PBE run on Ti2SiGe [C2/m] finished: N(E) within ~0.2 eV of E_F = 0.587 states/eV per atom, average v_F = 3.711 10⁵ m/s
MACE-MPA-0 (machine-learned potential) run on KLaZrO4 [#129] finished: bulk modulus B = 88 GPa
PET-MAD-S 1.6 (machine-learned potential) run on CaPb2PSb [#156] finished: formation energy = -0.53 eV/atom
PBE run on MoCoSi4 [#123] (remark: without LO-TO splitting) finished: highest phonon wavenumber at q = 0 (without LO–TO splitting) = 420 cm⁻¹
r2SCAN run on LiV2O4 spinel, (001) in-plane biaxial strain of -0.75% finished: ρ = 4.165 g/cc, average nearest-neighbor distance = 1.932 Å, minimum distance from Li to its nearest neighbors = 1.917 Å, d_max from Li to its first coordination shell = 1.917 Å, strain perpendicular to the (001) plane = 0.738 %
GW (G0W0@PBEsol) run on Al4N3F3 [#5], (001) in-plane biaxial strain of +2% finished: calculated lowest direct bandgap = 4.886 eV
PBE run on K2CuBiI6 [#225] finished: calculated lowest direct bandgap = 1.139 eV
LDA run on AgBiGe2P4 [#82], (001) in-plane biaxial strain of -1% finished: cell volume per atom = 22.3 Å3/atom